{"compound": "interstitial oxygen in amorphous InGaZnO₄ quenched at 3 K/ps", "system": "EF − E_CBM = 0, Δμ = 0 with respect to ½O₂", "method": "HISS", "remark": "a learned potential made the glass; not checked against measurements, and a related check on crystals missed", "standard deviation over sites of the formation energy (charge 0) [eV]": 0.25, "standard deviation over sites of the formation energy (charge -2) [eV]": 0.33}